{"compound": "4H-SiC", "system": "pair made of a carbon antisite on the silicon site and a fluorine atom occupying a carbon lattice site, polytype 4H, total charge Q = +3, local symmetry Cs", "method": "DFT (r2SCAN)", "average distance between the defect C atom and 3 neighboring C atoms [angstrom]": 1.524, "⟨d(F–Si)⟩ over 2 Si neighbors of the defect F [angstrom]": 1.925, "total spin magnetic moment [Bohr magnetons]": 0}